crystal, system, functional, remark, overall reaction energy per atom removed [eV]
CoCl2 (10-14) with one CoCl2 unit added, "reaction Co* + 2 Cl* + 2 CO(g) → CoCl2(CO)2(g) at the added Co atom (originally bonded to 4 Cl), cell area 1.49 nm²", r²SCAN+rVV10, not checked against measurements; another spin state is close in energy, -0.55